## Ba2ScAgO4 (space group P4/mmm, tetragonal)
r2SCAN results
computed lowest direct bandgap: 2.453 eV